Calculated properties

Crystal	Space group	System	Theory	Result
CoPt4Cu7	P2/m	-	PBEsol	formation energy -0.1 eV/atom
Cu4Al	P213	Cd_Al center, 1 in 8	HSE03	density of states within about 0.4 eV of the Fermi level 0.247 states/eV per atom